First-principles data

Q: What does r²SCAN give for Ac3Nb2N5S2 (I4/mmm, no. 139)?
A: The Nb–N nearest-neighbor distance is 1.96 angstrom, the Ac–N nearest-neighbor distance is 2.76 angstrom and the Nb–S nearest-neighbor distance is 2.82 angstrom.